Simulation summary

Task: estimate the r2SCAN meta-GGA result for 3R-niobium disulphide (R3m) (wavelength: 633, thickness: 10).
Answer: contrast of the reflectance between polarisations at 633 nm 9 points

Q: What does r2SCAN meta-GGA give for Sr3Pd2P3 (P-62m)?
A: The contrast of the reflectance between polarisations at 633 nm is 10 points, the mean ε2 of the transitions between bands from 800 to 2500 nm is 14.7, the mean absorption of a small sphere in water from 700 to 1350 nm is 11.7 μm² per μm³ and the mean absorption of a small sphere in water from 400 to 700 nm is 18.0 μm² per μm³.

Task: estimate the DFT (PBEsol) result for Y4SbSe3 (I4/mmm) (wavelength: 633, thickness: 10).
Answer: contrast of the reflectance between polarisations at 633 nm 3 points, mean absorption of a small sphere in water from 400 to 700 nm 15.7 μm² per μm³, mean absorption of a small sphere in water from 700 to 1350 nm 22.7 μm² per μm³ and mean ε2 of the transitions between bands from 800 to 2500 nm 3.9

Task: estimate the r2SCAN meta-GGA result for La2Bi2O7 (Fd-3m).
Answer: contrast of the reflectance between polarisations at 633 nm 0 points